First-principles data

rev-vdW-DF2 gives CNH2(ads) on TiSi(210) (Si-term., b < c < a) a shortest C–Si bond length between adsorbate and surface of 1.89 Å, a shortest C–Ti bond length between adsorbate and surface of 2.04 Å, a shortest N–Ti bond length between adsorbate and surface of 2.21 Å, an internal C-N bond length of the adsorbate of 1.42 Å and an internal N-H bond length of the adsorbate of 1.02 Å. rev-vdW-DF2 gives CH adsorbed on Si-terminated tetragonal MoSi2(112) (remark: the surface itself rearranges) a shortest C–Si bond length between adsorbate and surface of 1.82 Å, a shortest C–Mo bond length between adsorbate and surface of 2.32 Å and an internal C-H bond length of the adsorbate of 1.09 Å. rev-vdW-DF2 gives CF on clean CoSi2(111) with a Si-Co-Si trilayer termination (molecular adsorption, coverage 0.91 nm⁻²) (remark: at best metastable, as a reacted form is lower in r2SCAN+rVV10; a bond of the surface opens) a shortest bond from adsorbate C to surface Si of 1.99 Å. rev-vdW-DF2 gives ring fragment cyclo[CH(SiCl3)CHCHCHCH] adsorbed on the Si-terminated TaSi2(10-12) facet a shortest C–Si bond length between adsorbate and surface of 1.93 Å, a shortest C–Ta bond length between adsorbate and surface of 2.54 Å, an internal Cl-Si bond length of the adsorbate of 2.05 Å, an internal Si-C bond length of the adsorbate of 1.86 Å and a longest intra-adsorbate C-C bond length of 1.56 Å. rev-vdW-DF2 predicts that CHCCCHC adsorbed on Si-terminated C49-TiSi2(021) (axes a < c < b) (remark: the surface itself rearranges) has a shortest C–Si bond length between adsorbate and surface of 1.86 Å, a shortest C–Ti bond length between adsorbate and surface of 2.17 Å, a longest intra-adsorbate C-C bond length of 1.47 Å and an internal C-H bond length of the adsorbate of 1.10 Å. rev-vdW-DF2 predicts that SiHCH2CHCH2 adsorbed at the (011) face of PtSi with Si termination (axis convention b < a < c) has a shortest C–Si bond length between adsorbate and surface of 1.93 Å, a minimum Si(ads)-Si(surf) bond distance of 2.46 Å, a shortest Si–Pt bond length between adsorbate and surface of 2.48 Å, a longest intra-adsorbate C-C bond length of 1.55 Å, an internal C-Si bond length of the adsorbate of 1.94 Å and an internal Si-H bond length of the adsorbate of 1.50 Å. rev-vdW-DF2 gives CH2C on the Ni/Si-terminated NiSi(111) surface at an initial Si adatom coverage of 13.0 nm⁻² (1.16 nm² surface supercell) a shortest C–Si bond length between adsorbate and surface of 1.82 Å, a d_C–C of the adsorbed species of 1.49 Å and an internal C-H bond length of the adsorbate of 1.10 Å. rev-vdW-DF2 predicts that CH3CHCH adsorbed on Ni-terminated δ-Ni2Si(100) (axes b < a < c) has a shortest C–Si bond length between adsorbate and surface of 1.89 Å, a shortest C–Ni bond length between adsorbate and surface of 2.04 Å, an internal C-H bond length of the adsorbate of 1.10 Å and a longest intra-adsorbate C-C bond length of 1.50 Å.